Simulation summary

Compound  Symmetry  Case  Method  Result
In3Al2P3As2  Imm2  (100) surface, 4.1 Å film  r2SCAN  surface energy σ 0.61 J m⁻²
ordered Ga<sub>0.4</sub>Al<sub>0.6</sub>P<sub>0.6</sub>Sb<sub>0.4</sub>  Imm2, no. 44  -  HSE06  theoretical minimum direct band gap 1.486 eV